BaSrAg2As2 (P-3m1) | DFT (r2SCAN) | computed band gap: 0.2 eV
Ta2Co3Al (Cmmm) | DFT (PBEsol) | DOS within ~0.2 eV of E_F: 0.961 states/eV per atom
MgAl2Se2S2 (P2) | DFT-LDA | average electron effective mass: 0.40 m0
Na3Ca3P2Sb (P-62m), on the lattice of Na3Sr3P2Sb | r2SCAN+D3(BJ) | computed minimum direct band gap: 1.062 eV
In5NP4 (R3m), -1.5% uniaxial strain along [0001] | HISS | computed band gap: 0.4 eV
YHBr2 (P63/mmc), +1.2% biaxial strain in the (0001) plane | r2SCAN+D3(BJ) | strain along the (0001) plane normal: -0.553 %
Cu2SnSeTe2 (Cmc21) | DFT (r2SCAN) (remark: metallic, and in good metals electrons carry most of the heat; the lattice part leaves out scattering by electrons, so may be too high) | lowest optical-branch frequency at the BZ center (negative for an imaginary mode): 35.04 cm⁻¹ | mean κ_lat (T = 300 K): 5.511 W m-1 K-1 | mean phonon thermal conductivity κ_ph at 300 K, excluding phonon-isotope scattering: 5.590 W m-1 K-1
VFeCoGa (F-43m) | PBEsol+SOC | magnetic moment per atom: 0.2 μ_B/atom
Zr4GaN3 (Pm-3m) | DFT (PBEsol) | lowest optical-branch frequency at the BZ center (negative for an imaginary mode): 117.2 cm⁻¹
K2CdSiSe4 (I-4) | DFT (PBEsol) | static dielectric constant κ: 12
Ba2LaBiO6 (R-3) | DFT (PBEsol) | lowest optical-branch frequency at the BZ center (negative for an imaginary mode): 28.90 cm⁻¹ | mean high-frequency relative permittivity: 4.961 | isotropically averaged refractive index n(λ → ∞): 2.227 | optical anisotropy Δn (n_e − n_o): -0.042
NaBGeO4 (I-4) | DFT (PBEsol) | bulk modulus: 92 GPa
KScMnCl6 (P312) | r2SCAN+rVV10 | formation energy per atom: -2.2 eV/atom
Mg2CdZn2Te5 (I-4m2) | PET-MAD-S 1.6 (machine-learned potential) | atomic volume: 32 Å³ per atom
ordered Hg0.5Zn0.5Te (P-4m2), +1.5% biaxial strain in the (001) plane | SOGGA11-X | computed band gap: 2.5 eV
HfTaSi (Ima2), on the lattice of HfZrSi | hybrid DFT (HSE06) | computed band gap: 0.0 eV